DFT results

With transition-state theory on optB88-vdW//r2SCAN+rVV10, we obtain for the reaction O-H* + MoOCl4 → O-MoOCl3* + HCl at a full inhibitor layer of trimethoxy(propyl)silane (bound by Si(nPr)(OMe)3 + H* → SiC5H13O2* + CH4O; 2.8 per nm²), less one molecule per cell, on non-crystalline SiO2 with 4.1 surface OH groups per square nanometer (surface cell area 1.45 nm², p = 10 Pa) (remark: not checked against measurements; one patch of a glass that a learned potential made; the slab has a lower form; with estimated vibrations) an Arrhenius activation energy Ea with the adsorbed state as initial state, T = 400 °C of 0.73 eV, a base-10 logarithm of the unimolecular rate constant from the adsorbed state in s⁻¹ at 400 °C of 6.3, a log10(k_rev/s⁻¹) at 400 °C of 9.6, a −kB d ln k_des/d(1/T) of the gaseous product at 400 °C of 0.65 eV, a log10 k in s⁻¹ for the product desorption step at 400 °C of 10.8 and a log10 γ (γ = reaction probability per collision) at 400 °C of -2.2.

With transition-state theory on r2SCAN+rVV10, we obtain for the reaction HfCl4 → HfCl3* + Cl* at a full inhibitor layer of thiophene (bound by thiophene → C4H4S*; 2.7 per nm²), less one molecule per cell, on pristine W(110) (surface cell area 1.48 nm², p = 10 Pa) (remark: not checked against measurements; an unconfirmed saddle; with estimated vibrations) an Arrhenius activation energy Ea with the adsorbed state as initial state, T = 250 °C of 0.78 eV, a log10 of the frequency factor for reaction of the adsorbed molecule in s⁻¹ at 250 °C of 13.1, a base-10 logarithm of the unimolecular rate constant from the adsorbed state in s⁻¹ at 250 °C of 5.6, a log10(k_rev/s⁻¹) at 250 °C of 10.2 and a log10 of the forward rate per site in s⁻¹ at 250 °C, ignoring the reverse reaction of 4.1.

Calculations on the reaction Mo(CO)6 → Mo(CO)5* + CO at a full inhibitor layer of trichloro(propyl)silane (bound by Si(nPr)Cl3 + H* → SiC3H7Cl2* + HCl; 2.6 per nm²), less one molecule per cell, on a-Si3N4 surface bearing 4.3 NH2 groups and 4.3 NH groups per nm² (surface cell area 1.16 nm², p = 10 Pa) with transition-state theory on ωB97M-V//r2SCAN+rVV10 (remark: not checked against measurements; its edge-sharing tetrahedra may be unusually reactive; one patch of a glass that a learned potential made; the slab has a lower form; with estimated vibrations) yield an Arrhenius activation energy Ea with the adsorbed state as initial state, T = 250 °C of 1.71 eV, a base-10 logarithm of the unimolecular rate constant from the adsorbed state in s⁻¹ at 250 °C of -4.2, a log10(k_rev/s⁻¹) at 250 °C of 6.2 and a log10 γ (γ = reaction probability per collision) at 250 °C of -16.2.

With transition-state theory on optB88-vdW//r2SCAN+rVV10, we obtain for the reaction Ru(EtCp)(NC4H4) → C11H12NRu* + H* (by C-H scission; Ru(EtCp)(NC4H4) = (ethylcyclopentadienyl)(pyrrolyl)ruthenium) at a full inhibitor layer of acetic acid (bound by AcOH → C2H3O2* + ½ H2; 7.6 per nm²), less one molecule per cell, on bare Ru(0001) (1.57 nm² cell, gas at 10 Pa) (remark: not checked against measurements; the top may be a constrained point on the way into the layer; with estimated vibrations) an Arrhenius activation energy Ea with the adsorbed state as initial state, T = 250 °C of 1.74 eV, a base-10 logarithm of the unimolecular rate constant from the adsorbed state in s⁻¹ at 250 °C of -4.1, a log10(k_rev/s⁻¹) at 250 °C of 8.2 and a log10 γ (γ = reaction probability per collision) at 250 °C of -15.6.